1. Ir-Be-Ga compound Ir5BeGa4 (P4/mmm): DFT-r2SCAN L* (CIELAB colour) 74, CIELAB a* (+ red, − green) 2, CIE b* 1, chroma C* 2
2. Co-Mn-Al compound Co2MnAl (P4/mmm): DFT-r2SCAN L* (CIELAB colour) 74, CIELAB a* (+ red, − green) 3, CIE b* -4, chroma C* 4
3. Sc-Sn compound ScSn5 (Cmmm): DFT-r2SCAN L* (CIELAB colour) 89, CIELAB a* (+ red, − green) 0.00, CIE b* 2, chroma C* 2
4. Pd-Pt-Zn compound PdPtZn (Cmmm): DFT-r2SCAN L* (CIELAB colour) 81, CIELAB a* (+ red, − green) 0.00, CIE b* 4, chroma C* 4
5. yttrium nickel silicide Y2NiSi3 (P6/mmm): DFT-r2SCAN L* (CIELAB colour) 75, CIELAB a* (+ red, − green) 1, CIE b* 6, chroma C* 7
6. Hf-Ni-Pd compound HfNiPd2 (P4/mmm): DFT-r2SCAN L* (CIELAB colour) 83, CIELAB a* (+ red, − green) 1, CIE b* 2, chroma C* 2
7. YCu4Zn8 (I4/mmm): DFT-r2SCAN L* (CIELAB colour) 84, CIELAB a* (+ red, − green) 0.00, CIE b* 11, chroma C* 11
8. Sc6C2SeS3 (C2/m): DFT-r2SCAN L* (CIELAB colour) 61, CIELAB a* (+ red, − green) -7, CIE b* 0.00, chroma C* 7
9. LaPt2Ga2 (I4/mmm): DFT-r2SCAN L* (CIELAB colour) 73, CIELAB a* (+ red, − green) 10, CIE b* 9, chroma C* 14
10. Ca-Zn compound CaZn2 (P63/mmc): DFT-r2SCAN L* (CIELAB colour) 86, CIELAB a* (+ red, − green) 0.00, CIE b* -2, chroma C* 2
11. Rh2CuSn2 (Pmma): DFT-r2SCAN L* (CIELAB colour) 72, CIELAB a* (+ red, − green) 1, CIE b* 3, chroma C* 3
12. strontium tantalum germanide SrTaGe3 (P63/mmc): DFT-r2SCAN L* (CIELAB colour) 77, CIELAB a* (+ red, − green) 2, CIE b* 3, chroma C* 4
13. vanadium chromium cobalt silicide VCrCoSi (F-43m): DFT-r2SCAN L* (CIELAB colour) 78, CIELAB a* (+ red, − green) 1, CIE b* -13, chroma C* 13
14. HfSbSe4 (C2/m): r2SCAN+rVV10 L* (CIELAB colour) 65, CIELAB a* (+ red, − green) -2, CIE b* 5, chroma C* 6
15. YFe2B2C (I4/mmm): DFT-r2SCAN L* (CIELAB colour) 78, CIELAB a* (+ red, − green) 0.00, CIE b* 3, chroma C* 3
16. Mg-Co compound Mg2Co (I4/mcm): DFT-r2SCAN L* (CIELAB colour) 79, CIELAB a* (+ red, − green) -1, CIE b* 0.00, chroma C* 1
17. Ca-Mg-Ga compound Ca2Mg3Ga4 (Cmce): DFT-r2SCAN L* (CIELAB colour) 85, CIELAB a* (+ red, − green) 1, CIE b* 1, chroma C* 2
18. Hf-Ta-Pd compound Hf2TaPd (P4/mmm): DFT-r2SCAN L* (CIELAB colour) 83, CIELAB a* (+ red, − green) -2, CIE b* 9, chroma C* 9
19. Sr-Pd-Pt compound Sr3PdPt8 (R-3m): DFT-r2SCAN L* (CIELAB colour) 82, CIELAB a* (+ red, − green) -1, CIE b* 5, chroma C* 5
20. yttrium magnesium telluride Y4MgTe5 (I4/m): r2SCAN+rVV10 L* (CIELAB colour) 48, CIELAB a* (+ red, − green) 26, CIE b* 1, chroma C* 27
21. La-Zn-Al compound La2Zn7Al (P-4m2): DFT-r2SCAN L* (CIELAB colour) 79, CIELAB a* (+ red, − green) 0.00, CIE b* -1, chroma C* 2
22. Hf2ZrN (Cmmm): DFT-r2SCAN L* (CIELAB colour) 78, CIELAB a* (+ red, − green) 2, CIE b* 3, chroma C* 4
23. Ti-Ni-Sn compound Ti3Ni12Sn (P4/mmm): DFT-r2SCAN L* (CIELAB colour) 84, CIELAB a* (+ red, − green) 2, CIE b* -1, chroma C* 2
24. NiTeSe3 (C2/m): DFT-r2SCAN L* (CIELAB colour) 78, CIELAB a* (+ red, − green) 0.00, CIE b* 2, chroma C* 2
25. Sr-Zn-Al compound SrZn3Al2 (Cmcm): DFT-r2SCAN L* (CIELAB colour) 86, CIELAB a* (+ red, − green) -1, CIE b* -1, chroma C* 1
26. La-Pd-Ag-Ga compound La2Pd3AgGa4 (P-4m2): DFT-r2SCAN L* (CIELAB colour) 82, CIELAB a* (+ red, − green) 1, CIE b* 10, chroma C* 10
27. Ba-Mg-Sn compound BaMg6Sn4 (P-6m2): DFT-r2SCAN L* (CIELAB colour) 82, CIELAB a* (+ red, − green) -3, CIE b* -3, chroma C* 4
28. Ti4C2SbSe (P-6m2): DFT-r2SCAN L* (CIELAB colour) 76, CIELAB a* (+ red, − green) 2, CIE b* 14, chroma C* 14
29. Ru-Pd compound RuPd7 (Fm-3m): DFT-r2SCAN L* (CIELAB colour) 88, CIELAB a* (+ red, − green) 1, CIE b* 3, chroma C* 3
30. Y-Pd-Pt compound Y4PdPt3 (Pm): DFT-r2SCAN L* (CIELAB colour) 72, CIELAB a* (+ red, − green) 1, CIE b* -3, chroma C* 3
31. La-Ni-Ga-Sn compound La2Ni3GaSn4 (P-4m2): DFT-r2SCAN L* (CIELAB colour) 74, CIELAB a* (+ red, − green) 1, CIE b* 2, chroma C* 2
32. PtCu4Zn4 (I4/mmm): DFT-r2SCAN L* (CIELAB colour) 84, CIELAB a* (+ red, − green) 7, CIE b* 11, chroma C* 13